1. surface reaction Rh(MeNC(Me)NMe)(CO)2(a) → Rh(CH3NC(CH3)NCH2)(CO)2(a) + H(a) on Rh(111) with a preadsorbed O density of 10.2 nm⁻², 1.57 nm² cell, Me-amd: N,N'-dimethylacetamidinate: RPBE//rev-vdW-DF2 (remark: the reactant is unbound in this method, so this means little) forward barrier Ea,fwd, referenced to the adsorbed reactant 0.00 eV
2. H2O* → OH* + H* on Ir(211) already carrying 1.8 × 10¹⁴ CH2CHCH2/cm², 1.09 nm² cell: r2SCAN+rVV10//rev-vdW-DF2 (remark: the same calculation in rev-vdW-DF2 missed its lab check on clean surfaces' barriers) forward barrier Ea,fwd, referenced to the adsorbed reactant 0.57 eV, reverse activation barrier from the separately adsorbed products 1.38 eV, transition-state destabilization relative to the clean surface, both energies referenced to the gas (positive = less stable) 0.05 eV
3. reaction N2H4* → 2 NH2* on Ru(10-15) precovered with 1.2 dmbd per nm², 1.69 nm² cell, dmbd: 2,3-dimethylbutadiene: RPBE//rev-vdW-DF2 forward barrier Ea,fwd, referenced to the adsorbed reactant 0.44 eV, reverse activation barrier from the separately adsorbed products 3.06 eV
4. reaction Mo(CH2CHCH2)Cp(CO)2* → Mo(cyclo[CCHCHCHCH])(CH2CHCH2)(CO)2* + H* on Mo(321) precovered with 1.8 (Cp) per nm², 1.67 nm² cell: rev-vdW-DF2 (remark: this method missed its lab check on clean surfaces' barriers; an adsorbate's ring lies on the surface, and has nearly left its metal; it may split as it lands) forward barrier Ea,fwd, referenced to the adsorbed reactant 0.96 eV
5. the reaction Ru(C6H6)(chd)* → Ru(chd)* + C6H6* on Al-terminated RuAl(100) precovered with 1.2 chd per nm², 1.61 nm² cell, chd: 1,3-cyclohexadiene: r2SCAN+rVV10//rev-vdW-DF2 (remark: the same calculation in rev-vdW-DF2 missed its lab check on clean surfaces' barriers; DFT didn't follow the whole path) forward barrier Ea,fwd, referenced to the adsorbed reactant 1.54 eV, Ea,app (from the gas-phase reactant) 0.71 eV
6. reaction Ni(Me-amd)2* → Ni(CH3NC(CH3)NCH2)(Me-amd)* + H* on Ni/Si-terminated NiSi(111) precovered with 2.6 H per nm², 1.54 nm² cell, Me-amd: N,N'-dimethylacetamidinate: optB88-vdW//rev-vdW-DF2 (remark: the same calculation in rev-vdW-DF2 missed its lab check on clean surfaces' barriers) forward barrier Ea,fwd, referenced to the adsorbed reactant 1.16 eV, Ea,app (from the gas-phase reactant) -3.45 eV, transition-state destabilization relative to the clean surface, both energies referenced to the gas (positive = less stable) 0.09 eV